Simulation summary

Crystal & Symmetry & System & Functional & Remark & Result \\
\hline
the reaction cyclo[CCHCHCHCH]* → cyclo[CCCHCHCH]* + H* on Al-terminated θ-CuAl2(001) & - & - & rev-vdW-DF2 & the surface itself rearranges & d(C–H) at the transition state for the bond being cleaved 1.60 Å; modulus of the imaginary harmonic frequency of the transition structure on a rigid slab 1046 cm⁻¹; net Bader charge of the adsorbate at the transition state -2.30 e; zero-point vibrational energy correction to the forward reaction barrier -0.20 eV \\
bare TiN(100) & - & reaction Ru(chd)(CO)3 → Ru(chd)(CO)2* + CO* (Ru(chd)(CO)3 = tricarbonyl(1,3-cyclohexadiene)ruthenium) at a full inhibitor layer of acetic acid (bound by AcOH → C2H3O2* + ½ H2; 5.6 per nm²), less one molecule per cell,, 1.78 nm² cell, gas at 10 Pa & transition-state theory on r2SCAN+rVV10 & not checked against measurements; from a constrained structure, not a true saddle; its electronic state is in doubt; with estimated vibrations & log10 of the reverse rate constant in s⁻¹ at 250 °C 8.2 \\
monoclinic ZrO$_2$ & P2$_1$/c, no. 14 & Al–vacancy complex (Al$_\text{Zr}$–V$_\text{O}$), charge -1, on the O site with 4 Zr at 2.15 to 2.27 Å & DFT (r2SCAN) & such values missed their lab check, which had only other elements & initial-state E$_B$(defective) − E$_B$(pristine) for Zr 3d, averaged over 2 atoms 2.7 Å from the defect center -0.70 eV; Zr 3d E$_B$(defective) − E$_B$(pristine) in the initial-state picture for an atom 3.0 Å from the defect centre -0.56 eV; Zr 3d E$_B$(defective) − E$_B$(pristine) in the initial-state picture for an atom 3.3 Å from the defect centre -0.28 eV; Zr 3d E$_B$(defective) − E$_B$(pristine) in the initial-state picture for an atom 3.5 Å from the defect centre -0.20 eV \\
amorphous In-Ga-Zn-O (In:Ga:Zn = 1:3:2) & - & Zn atom (bonded to 4 O at 1.88 to 2.09 Å), defect-free, quenched sample 2 & HSE06 on r2SCAN geometries & such values missed their lab check; a learned potential made the glass; the sign means little, as η is near 1 & QCC C_Q for Zn-67 24.2 MHz \\
am-SiO$_2$ with a surface concentration of 4.1 Si-CH$_3$ moieties per nm² & - & C atom (in C5H8O2; bonded to H and 2 C, and to C of the surface) of reacted acetylacetone (enol) (turned into C6H11O2 (with CH3 from the slab, on Si)), coverage 0.69 per nm² & r2SCAN on r2SCAN+rVV10 geometries & one small patch, and a learned potential made the glass; other products may be lower & Bader atomic charge q(C) in the electronic ground state -0.04 e; atoms-in-molecules (AIM) charge on C with the core vacancy present and its charge counted -1.05 e; number of electrons gained by the adsorbate on core-hole formation from Bader analysis, which overestimates the charge transfer 0.56 \\
dissociation of adsorbed IrF into adsorbed Ir and F on Ir(111) with 16.5 preadsorbed Si atoms per nm² & - & 1.03 nm² cell & RPBE//rev-vdW-DF2 & the surface itself rearranges; the layer has a lower arrangement that the search missed; the barrier may be far too high, as the path may not begin at the reactant's lowest pose; counts from the reactant's rearranged layer; the top may be too high, as its layer is in a higher form than the reactant's; the layer is metastable & reverse activation barrier from the separately adsorbed products 1.87 eV \\
amorphous InGaZnO$_4$ cooled from the melt at 270 K/ps & - & O atom (of a hydroxyl; neighbours Ga at 2.05 Å (which has 5 O), Ga at 2.10 Å (5 O), Zn at 2.18 Å (4 O); H at 0.966 Å; 0.97 Å from the defect) at interstitial H (charge -1; as a hydroxyl; nearest metals Ga at 2.5 Å, Ga at 2.6 Å, Zn at 2.6 Å, Ga at 2.8 Å and Zn at 2.9 Å) & LAK on r2SCAN geometries & such values missed their lab check; a learned potential made the glass; it may ionize in a larger cell; metals trap two of the electrons, and in HSE06 such forms are almost never as stable as charge +1 & C_Q(¹⁷O) -7.09 MHz; electric field gradient asymmetry parameter 0.52 \\
wurtzite ZnO & - & Au substituting for Zn (Au$_\text{Zn}$), charge 0, spin 1/2, about Cs symmetry, nucleus: O with 3 Zn at 1.92 Å, 2.53 Å from the atom with the most spin & r2SCAN on HSE06 geometries & - & ¹⁷O quadrupole coupling constant 1.74 MHz; net unpaired spin inside the atomic Voronoi polyhedron 0.026 electrons \\
Si-O bond breaking by H$_2$O$_2$(aq), without O-O scission, in SiO$_2$ modeled as a Si(OSiH$_3$)$_2$F-OSiH$_3$ cluster & - & 3 further explicit waters, etchant at 1 mol/L, associative path & ωB97M-V/SMD//B3LYP-D4 & this method missed its lab check & electronic energy of the product complex relative to the isolated reactants -3.6 kJ/mol \\
rock salt AlN with Cr on 16.7% of the cation sites & - & stress-free, one quasi-random Al40Cr8N48 cell & DFT (LDA) & the same calculation in r2SCAN+rVV10 missed its lab check; an electronic state is unsure & ΔE relative to wurtzite -27.8 meV per formula unit \\
a 4-layer stack of WS2 in AbA BcB CaC AbA stacking & - & sites lettered from the bottom, anions in capitals, doped by two symmetric gates, carriers at 300 K, atoms held fixed, steps are vacuum above minus below, each extrapolated to the plane midway between the outermost atoms & rev-vdW-DF2 & the same calculation in r2SCAN+rVV10 missed its lab check & step in electrostatic potential with 3×10¹³ free holes per cm² -63.9 mV; step in electrostatic potential with 1×10¹³ free holes per cm² -128.9 mV; step in electrostatic potential with 0.3×10¹³ free holes per cm² -165.3 mV; potential step at zero carrier density -183.3 mV; electrostatic potential difference across the stack at an electron concentration of 0.3×10¹³ cm⁻² -156.3 mV; electrostatic potential difference across the stack at an electron concentration of 1×10¹³ cm⁻² -105.6 mV \\
Ge(100)-(2×1), with one H on each dimer atom & - & band of the Ge-H stretch of GeH bonded to three Ge (2 modes per cell) at the reacting site before the step Ge-H* + HfCl4 → Ge-HfCl3* + HCl, 1.3 nm² cell & DFT (PBEsol) & not checked against measurements & surface-normal component of the infrared intensity per cell 44 km/mol \\
gas-phase dissociation TiEtCl2 → TiEtCl + Cl & - & - & ωB97M-V//ωB97X-D3(BJ) & not checked against measurements & bond dissociation energy at 0 K 4.77 eV \\
wurtzite GaN with 12.5% Zn and 12.5% Si on the cation sublattice & - & stress-free, one quasi-random Ga36Zn6Si6N48 cell & HSE06 on r2SCAN+rVV10 geometries & this method missed its lab check & calculated energy band gap (counting any defect levels) 2.64 eV \\
c-In$_2$O$_3$ & - & Ga substituting for In (Ga$_\text{In}$), charge +1, spin 1/2, on the In site with 6 O at a mean 2.18 Å, about C1 symmetry, nucleus: In with 6 O at 2.12 to 2.32 Å, 4.85 Å from the atom with the most spin & PBEsol on HSE06 geometries & - & ¹¹⁵In nuclear quadrupole coupling constant -96.9 MHz; net unpaired spin inside the atomic Voronoi polyhedron 0.002 electrons \\
layered hexagonal AlN (constrained planar) with 25% of the cations replaced by Sc in complete columns along the c axis & - & stress-free, Al36Sc12N48 cell & HSE06 on r2SCAN+rVV10 geometries & not checked against measurements & ΔE relative to wurtzite 132.9 meV per formula unit \\
the gas-phase dissociative ionization e⁻ + LiH → Li + H⁺ + 2 e⁻ & - & - & PBE0-D3(BJ)//ωB97X-D3(BJ) & not checked against measurements & thermochemical onset at 0 K 15.80 eV \\
fluorinated m-HfO$_2$(-111) slab with F coverage of 18.3 nm⁻² & - & one impact of a neutral 15 eV Ar atom, incident along the normal, on a line that passes 1.14 Å from F 1.0 Å above the top and 1.30 Å from Hf 0.5 Å below the top, slab at 0 K & r2SCAN+rVV10 on r2SCAN geometries & not checked against measurements; one trajectory, not a mean; too near zero to tell its sign & E$_{final}$ − E$_{initial}$ (relaxed slab + outgoing species at rest vs. untouched slab + free projectile) 0.02 eV \\
TaN(100) (cubic, clean, distorted) & - & O atom (bonded to Ta of the surface; one of 2 alike) of reacted O2 (split into 2 × O (on Ta)), coverage 0.65 per nm² & r2SCAN ΔSCF on r2SCAN+rVV10 geometries & not checked against measurements; the thin slab distorts; the surface is metastable, as it has a lower form; the slab is probably too thin, so it may be 0.4 eV off; other products may be lower & O 1s chemical shift from oxygen bonded to 2 H in the free H$_2$O molecule, vacuum-referenced by adding the adsorbate-free surface's work function -6.58 eV; initial-state O 1s binding energy shift (vs. O bound to 2 H in gaseous H$_2$O, work function of the adsorbate-free surface added) -1.08 eV; screening contribution ΔE$_{scr}$ to the O 1s XPS shift from O with 2 H nearest neighbours in H$_2$O vapour, after adding the surface's pre-adsorption work function -5.50 eV \\
CH2 adsorbed on Ru(0001), with a quarter layer of O in hcp hollows (2×2) & - & coverage 0.99 per nm², intact & rev-vdW-DF2 & - & shortest bond length between an C atom of the adsorbate and an Ru atom of the surface 2.04 Å \\
aqueous half-reaction [TeO2(OH)4]²⁻ + 2 H⁺ + 2 e⁻ ⇌ [TeO2(OH)2]²⁻ + 2 H2O & - & - & ωB97M-V/SMD//B3LYP-D4 with no outer waters & this method missed its lab check; the method's mean absolute error on like measurements is 0.49 V & E⁰ vs. standard hydrogen electrode 0.89 V \\
H-free amorphous silicon oxycarbide with 9 at.% C (Si$_{42}$C$_{10}$O$_{64}$ model) & - & one H2O molecule, at one cell's bottleneck, in a ring of 14 Si, 2 C and 12 O atoms, centred 2.95 Å from the nearest atom of the undisturbed glass, closest contact H to O 2.17 Å & PBE0-D3(BJ) on r2SCAN+rVV10 geometries & not checked against measurements; the glass is a bond-switching model; for the intact gas, which may also react with the glass & permeation activation energy E$_P$ (maximum along the most favorable pathway through the glass, measured from the free gas) -0.26 eV; diffusion activation energy E$_D$ (maximum along the most favourable pathway through the glass, measured from the most stable site) 0.31 eV \\
β-Si$_3$N$_4$ & - & As substituting for Si (As$_\text{Si}$), net spin 1 μB at charge 0 and 0 μB at charge -1, in a metastable form at charge 0 & HISS & it has rearranged away from the named sites; one charge is never the lowest (negative U); such values missed their lab check & vertical photoluminescence energy for electron capture at charge 0 3.31 eV; optical ionization energy (vertical) for electron detrapping from charge -1 5.35 eV; photon energy of vertical emission on hole capture at charge -1, if radiative 1.28 eV; vertical photoionisation energy for hole release from charge state 0 3.31 eV \\
[Ti(OH)$_4$(H$_2$O)$_2$](aq) + C$_6$H$_9$NO$_6$ ⇌ [Ti(C$_6$H$_6$NO$_6$)(OH)(H$_2$O)](aq) + 4 H$_2$O & - & ligand, in any protonation state: nitrilotriacetate & ωB97M-V/C-PCM//B3LYP-D4 with no outer waters & not checked against measurements, and ωB97M-V/SMD's mean absolute error on binding constants is 8.1 log units & log10(K$_{eq}$) at T = 25 °C 21.7 \\
wurtzite GaN with 8.33% Zn and 8.33% Ge on the cation sublattice & - & stress-free, one quasi-random Ga40Zn4Ge4N48 cell & DFT (r2SCAN) & not checked against measurements & longitudinal bulk acoustic wave velocity along the c axis, open circuit 7.98 km s⁻¹ \\
amorphous SiOCN network in which 11% of the atoms are hydrogen (simulation cell Si$_{40}$O$_{40}$N$_{18}$C$_{10}$H$_{14}$) & - & reaction Si-O + H2 → Si-H + H-O of one molecule with one Si-O bond, at one 1.66 Å bond picked for a low product, with the attacked Si bonded to 2 O, 1 N and 1 C, and the leaving O to 2 Si at an angle of 172° to the bond & r2SCAN+rVV10 & this method missed its lab check on reaction energies; the glass is a bond-switching model & ΔG of reaction at 25 °C, 1 bar per gas 0.59 eV; ΔG of reaction at 400 °C, 1 bar per gas 1.07 eV; ΔG of reaction at 900 °C, 1 bar per gas 1.72 eV \\
aqueous reaction GeH$_3$-OH + HCl (Ge-O bond cleavage) & - & 3 further explicit waters, etchant at 1 mol/L, its parts already together, associative path & ωB97M-V/SMD//B3LYP-D4 & this method missed its lab check & gas-phase electronic energy component of the Gibbs free energy of activation at 25 °C -10.9 kJ/mol; continuum solvation contribution to ΔG‡ at 25 °C -3.5 kJ/mol; contribution of the zero-point energy change to the free energy of activation at 25 °C -1.6 kJ/mol; thermal contribution to the activation enthalpy (excluding zero-point energy) at 25 °C 2.1 kJ/mol; entropic barrier −TΔS‡ at 25 °C 40.3 kJ/mol \\
freestanding (100)-oriented monoclinic Hf$_{0.5}$Zr$_{0.5}$O$_2$ (P21/c) thin film with a thickness of 6 cation layers & - & Hf and Zr in alternate planes, with 4 H2O taken up on each face per 27 Å² cell & r2SCAN+rVV10 & not checked against measurements; some molecules are loosely bound and turn easily; sensitive to the arrangement of H; the k-mesh can miss a band edge & ionization energy of the surface with the higher vacuum level 7.66 eV; ionisation potential referenced to the lower of the two faces' vacuum levels 7.57 eV; electron affinity referenced to the higher of the slab's two vacuum levels 3.35 eV; electron affinity (EA) on the lower-vacuum-level side 3.27 eV; calculated energy band gap (counting any surface states) 4.30 eV \\
SiH$_3$CH$_2$CHCH$_2$(a) → SiH$_2$CH$_2$CHCH$_2$(a) + H(a) on NiSi(111)-Ni/Si & - & - & harmonic transition-state theory on RPBE//rev-vdW-DF2 & - & log10 of the forward rate coefficient in s⁻¹ at 200 °C 7.5; log10 of the forward rate coefficient in s⁻¹ at 300 °C 8.2; log10 of the forward rate coefficient in s⁻¹ at 400 °C 8.7; base-10 logarithm of the per-site reverse rate constant in s⁻¹ at 300 °C and unit coverages 2.0; log10 γ at 300 °C, γ = reaction probability per gas-surface collision -4.3 \\
gas-phase dissociative ionization e⁻ + AlMe2(NiPr2) → AlMe2 + NiPr2⁺ (rearranged) + 2 e⁻ & - & - & ωB97M-V//ωB97X-D3(BJ) & not checked against measurements & thermochemical onset at 0 K 9.17 eV \\
wurtzite AlN doped with 8.33% Gd on the cation sites & - & (0001) film at +3% biaxial strain, one quasi-random Al44Gd4N48 cell, lowest unconstrained path found for polarization reversal in 48 formula units & DFT (r2SCAN) & not checked against measurements & polarization switching barrier 59.5 meV per formula unit \\
10-cation-layer rutile (P42/mnm) GeO$_2$(100) slab in vacuum & - & bare & r2SCAN+rVV10 & not checked against measurements & average surface M–O_2c bond length 1.81 Å; avg. Bader charge of surface O (CN = 2) -1.17 e; average surface M–O_3c bond length 1.93 Å; avg. Bader charge of surface O (CN = 3) -1.27 e \\